[the study of doping limits (r²SCAN+rVV10, against HSE06's band edges)] rhombohedral LaZnAsO (space group R-3m, No. 166): p-type doping limit above the valence-band top = -0.78 eV, n-type doping limit below the conduction-band bottom = 0.51 eV
[the study of doping limits (r²SCAN, against HSE06's band edges)] monoclinic La2O2(O2) (space group C2/m, No. 12): p-type doping limit above the valence-band top = 0.51 eV, n-type doping limit below the conduction-band bottom = 2.99 eV
[the study of doping limits (r²SCAN, against HSE06's band edges)] orthorhombic SnO2 (space group Pbcn, No. 60): p-type doping limit above the valence-band top = 1.01 eV, n-type doping limit below the conduction-band bottom = -2.43 eV
[the study of doping limits (r²SCAN+rVV10, against HSE06's band edges)] anti-Ruddlesden-Popper Sr4Sb2O (space group I4/mmm, No. 139): p-type doping limit above the valence-band top = -0.38 eV, n-type doping limit below the conduction-band bottom = -0.69 eV
[the study of doping limits (r²SCAN, against HSE06's band edges)] tetragonal Nd2MgZnSb2O2 (space group P-4m2, No. 115): p-type doping limit above the valence-band top = -0.68 eV, n-type doping limit below the conduction-band bottom = 0.74 eV
[the study of doping limits (r²SCAN, against HSE06's band edges)] monoclinic Mg2Au3TaO6 (space group C2/m, No. 12): p-type doping limit above the valence-band top = -1.26 eV, n-type doping limit below the conduction-band bottom = 1.49 eV
[the study of doping limits (r²SCAN, against HSE06's band edges)] trigonal YZn2AuO4 (space group P-3m1, No. 164): p-type doping limit above the valence-band top = 0.03 eV, n-type doping limit below the conduction-band bottom = 1.16 eV
[the study of doping limits (r²SCAN, against HSE06's band edges)] triclinic Zn2Ga2S5 (space group P1, No. 1): p-type doping limit above the valence-band top = 0.98 eV, n-type doping limit below the conduction-band bottom = 1.15 eV, lower doping limit = 0.98 eV
[the study of doping limits (r²SCAN, against HSE06's band edges)] PrCuO2 (space group R-3m): p-type doping limit above the valence-band top = 0.39 eV
[the study of doping limits (r²SCAN, against HSE06's band edges)] monoclinic Mg3Zn5Pt4O16 (space group Cm, No. 8): p-type doping limit above the valence-band top = 0.92 eV, n-type doping limit below the conduction-band bottom = 1.04 eV, lower doping limit = 0.92 eV
[the study of doping limits (r²SCAN+rVV10, against HSE06's band edges)] NaMgGeSe3 (space group C2/m): p-type doping limit above the valence-band top = 1.12 eV, n-type doping limit below the conduction-band bottom = 1.30 eV, lower doping limit = 1.12 eV
[the study of doping limits (r²SCAN, against HSE06's band edges)] SiC (space group P42/mnm): p-type doping limit above the valence-band top = -0.71 eV, n-type doping limit below the conduction-band bottom = -1.12 eV, higher doping limit = -0.71 eV
[the study of doping limits (r²SCAN, against HSE06's band edges)] rhombohedral Bi6SeO12 (space group R-3, No. 148): p-type doping limit above the valence-band top = 1.21 eV
[the study of doping limits (r²SCAN+rVV10, against HSE06's band edges)] CsBaSb (space group Pnma): p-type doping limit above the valence-band top = 0.18 eV, n-type doping limit below the conduction-band bottom = 0.07 eV
[the study of doping limits (r²SCAN, against HSE06's band edges)] cubic Ru2ZrGe (space group Fm-3m, No. 225): p-type doping limit above the valence-band top = -1.73 eV, n-type doping limit below the conduction-band bottom = 0.43 eV
[the study of doping limits (r²SCAN+rVV10, against HSE06's band edges)] hexagonal SrZnOS (space group P63mc, No. 186): p-type doping limit above the valence-band top = 0.93 eV, n-type doping limit below the conduction-band bottom = 0.14 eV